We ran DFT-PBEsol on AgCuIn (Cm) (+2% (001) biaxial strain) and found that its longest Cu–neighbour distance in the first coordination sphere is 3.437 Å and its strain perpendicular to the (001) plane is -3.328 %. We ran DFT-PBEsol on Pb6S5Se (C2/m) (remark: doubtful: the gap is so narrow that the bands may be crossed or inverted) and found that its computed bandgap energy is 0.07 eV. When Ge8SSe3Te4 (Pm) (under uniaxial strain of +0.8% in the [010] direction) is calculated with DFT (LDA), the hole eff. mass (directional harmonic avg.) is 0.281 mₑ. When iron diantimonide (I4/mcm) is calculated with rVV10 (remark: not the ground state; doubtful), the formation energy is 0.26 eV/atom. Experiment gives FeSb2 (Pnnm) a formation enthalpy of -15.1 kJ/mol (298 K). We ran SevenNet-0 (machine-learned potential) on Pt2NiCu3 (Cm) (-1% (001) biaxial strain) and found that its volume is 12.9 Å^3/atom. When CrMoO6 (P4mm) is calculated with SevenNet-l3i5 (machine-learned potential) (remark: doubtful: it relaxed to a cell whose proportions differ from the given one's by over 8%; without LO-TO splitting), the highest optical phonon frequency at Γ is 1080 1/cm. When Zn2NiO3 (P-3m1) (at the lattice parameters of Mn2NiO3) is calculated with DFT-r2SCAN, the net spin moment is 0.00 μ_B/atom. When a two-dimensional (2D) nanosheet of Ga6TeSe2S3 (uniaxial strain ε_xx = +0.8%, x ∥ shortest lattice vector) is calculated with HSE06@PBE, the computed bandgap energy is 2.62 eV.